Calculations on LuCdSn intermetallic [No. 216] with SevenNet-0 (machine-learned potential) yield a formation energy of -0.28 eV atom⁻¹.